Calculated properties

Q: What does r2SCAN+rVV10 give for trigonal CrS4Se2V2 (No. 156) ((0001) in-plane biaxial strain of +2.25%)?
A: The electronic DOS in a window of about ±0.2 eV centered on the Fermi energy is 0.367 states/eV per atom, the spin polarization near EF is 21.55 % and the largest on-site spin moment is 2.408 μ_B.

Task: estimate the PBEsol result for tetragonal Al2LaPt4 (No. 139).
Answer: electronic DOS in a window of about ±0.2 eV centered on the Fermi energy 0.396 states/eV per atom

Task: estimate the PBEsol result for monoclinic BrCa2N2 (No. 15) (ε_biax = +1% in the (010) plane, all other strains zero) (remark: doubtful: the average over energy may be far from the value at the Fermi level itself, and can even change the other way).
Answer: electronic DOS in a window of about ±0.2 eV centered on the Fermi energy 0.425 states/eV per atom

Task: estimate the PBEsol+D3(BJ) result for rhombohedral Al4GaZn3 (No. 166).
Answer: electronic DOS in a window of about ±0.2 eV centered on the Fermi energy 0.342 states/eV per atom

Task: estimate the r2SCAN+SOC result for cubic MnNi4Y (No. 216).
Answer: electronic DOS in a window of about ±0.2 eV centered on the Fermi energy 0.708 states/eV per atom, largest on-site spin moment 4.086 μ_B and maximum on-site orbital magnetic moment (absolute value) 0.030 μ_B

Task: estimate the PBEsol+D3(BJ) result for orthorhombic Cu2Ge2SSe3 (No. 65).
Answer: electronic DOS in a window of about ±0.2 eV centered on the Fermi energy 0.507 states/eV per atom

Q: What does HSE06 give for cubic FePd7 (No. 225) ((110) in-plane biaxial strain of +1.5%)?
A: The electronic DOS in a window of about ±0.2 eV centered on the Fermi energy is 0.468 states/eV per atom, the spin polarization near EF is -63.10 % and the largest on-site spin moment is 3.835 μ_B.

Q: What does LDA give for trigonal ordered Sn0.25Ge0.75 (No. 156)?
A: The electronic DOS in a window of about ±0.2 eV centered on the Fermi energy is 0.191 states/eV per atom.